Computed values

α-ZnP<sub>2</sub> [P4<sub>3</sub>2<sub>1</sub>2, No. 96], P vacancy, Wyckoff position 8b at (0.01, 0.02, 0.37) by r²SCAN with HSE06 band edges → zero-phonon line for hole capture in charge state -1 1.37 eV, E<sub>rel</sub> (h⁺ capture at q = -1) 0.35 eV, mean energy of the phonons coupled to hole capture by a centre of charge -1 17 meV, lower limit on the Huang–Rhys factor for hole capture by a center of charge -1 20.5, classical barrier for nonradiative hole capture in charge state -1 0.73 eV, emission peak energy for radiative hole capture in charge state -1 1.02 eV
ordered SrSe<sub>0.2</sub>S<sub>0.8</sub> [C2/m, No. 12], F replacing Se by HSE06 (remark: further charges may be stable) → trap level E<sub>t</sub> − E<sub>v</sub> (+1/0) 3.24 eV, trap depth E<sub>c</sub> − E<sub>t</sub> (+1/0) 0.05 eV
Ba<sub>4</sub>PN [P2/m, No. 10] by r²SCAN+rVV10 → enthalpy of formation -0.77 eV atom⁻¹
K<sub>2</sub>LiAlH<sub>6</sub> [R-3m, No. 166], H vacancy, 18h position, fractional coordinates 0.14, 0.86, 0.46 by DD-RSH-CAM → trap level E<sub>t</sub> − E<sub>v</sub> (+1/0) 3.44 eV, trap depth E<sub>c</sub> − E<sub>t</sub> (+1/0) 1.72 eV, trap level E<sub>t</sub> − E<sub>v</sub> (0/-1) 4.52 eV, trap depth E<sub>c</sub> − E<sub>t</sub> (0/-1) 0.64 eV